We ran PBE+D3(BJ) on a neutral S vacancy (next to 1 Ta and 2 Zr) in TaZrS4 (space group P2/m) (24-atom supercell) and found that its electronic density of states near the Fermi level (within about 0.4 eV) is 0.458 states/eV per atom. When TaNb2V3N6 (space group P-6) is calculated with DFT (PBE), the electronic density of states near the Fermi level (within about 0.4 eV) is 0.233 states/eV per atom.